Computed values

Pt2CoK2S4 (space group No. 12) | DFT (r2SCAN) | shortest Co–S distance: 2.23 Å | shortest Pt–S distance: 2.35 Å | shortest K–S distance: 3.31 Å